Compound, Space group, Method, Result
MgBiF5, P2_1/c, r2SCAN shifted to the HSE06 gap with spin–orbit coupling, static refractive index n(0) 1.61; optical permittivity ε_opt 2.60; real refractive index (589 nm) 1.64; birefringence Δn at long wavelengths 0.038; birefringence at 589 nm 0.040; Abbe number (ν_d) 42
InMgKCl4, P2_1/m, r2SCAN+rVV10 shifted to the HSE06 gap, static refractive index n(0) 1.77; optical permittivity ε_opt 3.12; real refractive index (589 nm) 1.81; birefringence Δn at long wavelengths 0.025; birefringence at 589 nm 0.025; Abbe number (ν_d) 24
ZrCu3Cs2F12, P2_1/m, r2SCAN shifted to the HSE06 gap, static refractive index n(0) 1.51; optical permittivity ε_opt 2.29; real refractive index (589 nm) 1.53; birefringence Δn at long wavelengths 0.072; birefringence at 589 nm 0.081; Abbe number (ν_d) 55
K2S2O7, C2/c, r2SCAN shifted to the HSE06 gap, static refractive index n(0) 1.55; optical permittivity ε_opt 2.40; real refractive index (589 nm) 1.56; birefringence Δn at long wavelengths 0.005; birefringence at 589 nm 0.005; Abbe number (ν_d) 82
C12H11BrN2O2, P-1, r2SCAN+rVV10 shifted to the HSE06 gap, static refractive index n(0) 1.83; optical permittivity ε_opt 3.34; real refractive index (589 nm) 1.91; birefringence Δn at long wavelengths 0.595; birefringence at 589 nm 0.750; optical absorption edge at 1 μm⁻¹ (direct transitions only) 3.41 eV
PuAgCs2Br6, P-3m1, r2SCAN+rVV10 shifted to the HSE06 gap, static refractive index n(0) 1.78; optical permittivity ε_opt 3.19; real refractive index (589 nm) 1.81; birefringence Δn at long wavelengths 0.021; birefringence at 589 nm 0.024; Abbe number (ν_d) 37
W4YNa5O16, I4_1/a, r2SCAN shifted to the HSE06 gap, static refractive index n(0) 1.83; optical permittivity ε_opt 3.37; real refractive index (589 nm) 1.87; birefringence Δn at long wavelengths 0.004; birefringence at 589 nm 0.004; Abbe number (ν_d) 39
HfNa8P4, Fd-3m, r2SCAN shifted to the HSE06 gap, static refractive index n(0) 2.40; optical permittivity ε_opt 5.77; real refractive index (589 nm) 2.74; optical absorption edge at 1 μm⁻¹ (direct transitions only) 2.56 eV; calculated optical absorption onset relative to E_g 0.48 eV; optical absorption edge at 10 μm⁻¹ (direct transitions only) 2.79 eV
C26H30O19, C2, r2SCAN+rVV10 shifted to the HSE06 gap, static refractive index n(0) 1.73; optical permittivity ε_opt 3.01; real refractive index (589 nm) 1.79; birefringence Δn at long wavelengths 0.299; birefringence at 589 nm 0.357; Abbe number (ν_d) 17
V2KRb2CsO7, C2/m, r2SCAN shifted to the HSE06 gap, static refractive index n(0) 1.76; optical permittivity ε_opt 3.10; real refractive index (589 nm) 1.80; birefringence Δn at long wavelengths 0.098; birefringence at 589 nm 0.103; Abbe number (ν_d) 30
TlAgRuF6, C2, r2SCAN shifted to the HSE06 gap, static refractive index n(0) 1.70; optical permittivity ε_opt 2.88; real refractive index (589 nm) 1.74; birefringence Δn at long wavelengths 0.044; birefringence at 589 nm 0.055; optical absorption edge at 1 μm⁻¹ (direct transitions only) 2.48 eV
Rb2Sr2UO6, C2/m, r2SCAN shifted to the HSE06 gap with spin–orbit coupling, static refractive index n(0) 1.75; optical permittivity ε_opt 3.05; real refractive index (589 nm) 1.78; birefringence Δn at long wavelengths 0.073; birefringence at 589 nm 0.080; Abbe number (ν_d) 35